Simulation summary

Tantalum on a lattice site in Si-I (charge 0, spin 1/2, about D2d symmetry, nucleus: Si with 4 Si at 2.35 to 2.36 Å, 3.9 Å from the atom with the most spin, mean of 8 alike) was studied in DD-PBE0 on HSE06 geometries (remark: the isotropic part lacks core polarization), where its A_iso(²⁹Si) equals -35.9 MHz and its anisotropic ²⁹Si hyperfine constant b (A∥ = a + 2b) equals -1.16 MHz.